At the MACE-MPA-0 (machine-learned potential) level, TaNbN2 [P3m1] (remark: without LO-TO splitting) shows a highest zone-center phonon of 480 cm-1.

At the DFT (r2SCAN) level, a two-dimensional (2D) nanosheet of MoSSe (+4.8% biaxial strain in its plane) shows an energy relative to the unstrained cell of 62.54 meV/atom and a mean in-plane stress, positive in tension of 6.419 N/m.

According to PET-OMat-S (machine-learned potential), NiPd [P-3m1] (-0.75% uniaxial strain along [1-100]) has an energy relative to the unstrained cell of 0.384 meV/atom and a uniaxial stress, positive in tension of -1.205 GPa.

At the DFT (PBE) level, Ti₂Au₃In₃ [Amm2] (remark: doubtful: it includes the strain energy of another functional's geometry) shows a formation energy of -0.17 eV/atom.

At the PBE+U level, Pb₂FeB₂O₆ [P2₁/c] shows a magnetic moment of 0.36 μB/atom.

At the PBE+U level, K2MnHgF6 [I4/mmm] shows a volume of 17.3 Å³/atom.

According to PET-OMAD-S (machine-learned potential), TiTaN₂ [P4/mmm] has a formation energy of -1.55 eV/atom.

At the r2SCAN+rVV10 level, a two-dimensional (2D) nanosheet of SnSSe (-1.6% biaxial strain in its plane) (remark: doubtful) shows an ionization potential of 6.38 eV.

According to PET-OMat-S (machine-learned potential), γ-Nb₄N₃ [I4/mmm] (+0.75% biaxial strain in the (110) plane) has a volume of 12.3 Å³/atom.

According to DFT (PBEsol), Ga₂AlSb₃ [I-4m2] (-1% biaxial strain in the (001) plane) has an energy relative to the unstrained cell of 1.594 meV/atom and a mean in-plane stress, positive in tension of -0.861 GPa.

At the DFT (PBE) level, LuCr2Fe10 [Immm] shows a lattice constant a of 4.655 Å, a lattice constant b of 8.286 Å and a lattice constant c of 8.378 Å.

According to SCAN, MnPd [C2/m] (at 6 GPa) has a magnetic moment of 0.00 μB/atom.